DFT results

compound  space group  case  method  remark  result
Sc2GaBAl4N8  No. 119  -  r2SCAN+rVV10  doubtful: it includes the strain energy of another functional's geometry  energy of mixing from ScGaAl2N4 and ScBAl2N4 in the P-42m structure 35.43 meV/atom
AgSn2 (111)  No. 225  11.8 Å slab  optB86b-vdW  -  calculated band gap 0.00 eV
Rb2PtC2 (11-20)  No. 164  5.5 Å slab  GGA-PBEsol  doubtful: it includes the strain energy of another functional's geometry  surface energy 0.24 J/m2
ThRu2B2 (001)  No. 70  5.0 Å slab  r2SCAN+SOC  -  work function 3.15 eV
Ga3N2As (100)  No. 119  3.5 Å slab  GGA-PBE  -  mean distance to the nearest neighbour 1.964 Å; distance between the film's outermost nuclei 5.827 Å; shortest distance between two atoms 1.863 Å
Ge2P2Te  No. 164  two-dimensional (2D) nanosheet, 1 monolayer  LDA  -  calculated band gap 0.00 eV
Cu3Pt  Pm-3m  Rh substituting for Cu, 1 in 24  GGA-PBE  -  density of states within about 0.4 eV of the Fermi level 0.504 states/eV per atom
MoSeTe  -  neutral point defect V_{Te} in a sheet, pure-element reservoirs, 36-atom supercell  GGA-PBEsol  -  formation energy 2.04 eV
ordered AlAs0.5Sb0.5  No. 160  neutral point defect As_{Sb}, pure-element reservoirs, 28-atom supercell  MACE-MPA-0 (machine-learned potential)  -  formation energy -0.68 eV
HfGe2N4  Fd-3m  -  r²SCAN  -  mean electron effective mass 0.74 m_e
TiPtS3Te  -  two-dimensional (2D) nanosheet  GGA-PBEsol  -  formation energy -0.74 eV/atom
CsK3I2Br2  No. 139  -  PET-OMat-S+D3(BJ) (machine-learned potential)  -  shear modulus (Hill average) 5.97 GPa; Young's modulus (Hill average) 15.56 GPa; elastic constant C11 31.59 GPa; elastic constant C12 2.88 GPa; elastic constant C13 3.70 GPa; elastic constant C33 34.55 GPa
Y2CO  R-3m  N substituting for O, 1 in 7  r²SCAN  -  density of states within about 0.4 eV of the Fermi level 0.214 states/eV per atom
Ru2Al3  No. 139  point defect Ge_{Al} (next to 9 Al and 5 Ru), 1 out of 15  optB88-vdW  -  density of states within about 0.4 eV of the Fermi level 0.286 states/eV per atom
ordered Cd0.5Zn0.5Te (11-20)  No. 160  4.5 Å slab  PW91  -  surface energy 0.20 J/m2
K2TaNbO6  P4/mmm  neutral O vacancy (next to 2 Nb), 30-atom cell, from the pure elements  r²SCAN  -  formation energy 5.87 eV